With harmonic transition-state theory on optB88-vdW//rev-vdW-DF2, we obtain for the decomposition of surface-bound CH₂CO to surface-bound CH₂C and oxygen adatom on Ir(100) (remark: the same calculation in rev-vdW-DF2 missed its lab check on barriers) a log10(kf/s⁻¹) at 200 °C of 5.2, a log10(kf/s⁻¹) at 300 °C of 6.6, a log10(kf/s⁻¹) at 400 °C of 7.6, a base-10 logarithm of the per-site reverse rate constant in s⁻¹ at 300 °C and unit coverages of 7.4 and a log10 of the reaction probability per gas-surface collision at 300 °C of 0.0.

Calculations on the elementary step HCOOH* ⟶ COOH* + H* on a Ru(101̄5) surface precovered with trimethylenemethane, C(CH2)3, at 2.2 nm⁻² (1.35 nm² cell, tmm: trimethylenemethane) with harmonic transition-state theory on r2SCAN+rVV10//rev-vdW-DF2 (remark: the same calculation in rev-vdW-DF2 missed its lab check on clean surfaces' barriers; the layer rearranges into a lower form than its reference; an adsorbed state may be short-lived; the layer has a lower arrangement that the search missed; the barrier may be too high, as the path starts above the reactants' lowest state; counts from the reactant's rearranged layer; the top may be too high, as its layer is in a higher form than the reactant's; the search may have missed a lower arrangement of the layer) yield a log10(kf/s⁻¹) at 200 °C of 7.5, a log10(kf/s⁻¹) at 300 °C of 8.5 and a log10(kf/s⁻¹) at 400 °C of 9.2.

With harmonic transition-state theory on optB88-vdW//rev-vdW-DF2, we obtain for the reaction RhCl(PF3)2* → RhCl(PF3)* + PF3* on Rh(211) (remark: the same calculation in rev-vdW-DF2 missed its lab check on barriers; a bond is so stretched that an adsorbate may be little more than its pieces; it probably has a faster way to split; no saddle, as the path falls straight to the products) a log10(kf/s⁻¹) at 200 °C of 10.5, a log10(kf/s⁻¹) at 300 °C of 10.9 and a log10(kf/s⁻¹) at 400 °C of 11.2.